DFT results

Calculations on TaNbP2 (P-6) with DFT-PBE yield a ρ_calc of 7.692 g/cm^3, a mean nearest-neighbour (NN) spacing of 2.446 Å, a unit cell dimension a of 6.195 Å, a lattice constant c of 6.543 Å and a mean distance d_avg of the 5 nearest atoms from the P site of 2.500 Å.
With DFT-PBEsol, we obtain for Au3NbS2Te2 (#35) a ρ_calc of 8.283 g/cm^3, a mean nearest-neighbour (NN) spacing of 2.452 Å, a unit-cell edge length b of 8.713 Å and a lattice constant c of 5.890 Å.
With DFT-PBEsol, we obtain for Ir4GeSi3 (#146) a ρ_calc of 14.21 g/cm^3, a mean nearest-neighbour (NN) spacing of 2.481 Å, a unit cell dimension a of 6.716 Å, a lattice constant c of 8.306 Å and a mean distance d_avg of the 13 nearest atoms from the Ir site of 2.742 Å.
Calculations on Nb5Te4 (#87) with DFT (r2SCAN) yield a ρ_calc of 8.127 g/cm^3, a mean nearest-neighbour (NN) spacing of 2.806 Å, a unit cell dimension a of 10.37 Å, a lattice constant c of 3.704 Å and a mean distance d_avg of the 6 nearest atoms from the Te site of 2.855 Å. In experiments on it, a = 10.231, c = 3.719 Å (Ti5Te4 type).
With r²SCAN+D3(BJ), we obtain for Hf2CTe2 (I4/mmm) a ρ_calc of 8.046 g/cm^3, a mean nearest-neighbour (NN) spacing of 2.511 Å, a unit cell dimension a of 4.420 Å and a mean distance d_avg of the 4 nearest atoms from the Te site of 2.963 Å.
With DFT (r2SCAN), we obtain for CdMg2Bi2 (#164) a ρ_calc of 6.690 g/cm^3, a mean nearest-neighbour (NN) spacing of 2.981 Å, a unit cell dimension a of 4.706 Å, a lattice constant c of 7.493 Å and a mean distance d_avg of the 6 nearest atoms from the Cd site of 3.208 Å.
With rev-vdW-DF2, we obtain for HgGeS2 (P-6m2) (remark: doubtful: the cell's symmetry or starting geometry may have kept it from a lower structure) a ρ_calc of 5.101 g/cm^3, a mean nearest-neighbour (NN) spacing of 2.477 Å, a unit cell dimension a of 4.213 Å, a lattice constant c of 14.29 Å and a mean distance d_avg of the 3 nearest atoms from the Ge site of 2.485 Å.
Calculations on TiSiC2 (#156) (P3m1 ordered phase, 38% dissimilar pairs) with DFT-PBE yield a ρ_calc of 3.506 g/cm^3, a mean nearest-neighbour (NN) spacing of 1.938 Å, a unit cell dimension a of 3.212 Å and a lattice constant c of 21.20 Å.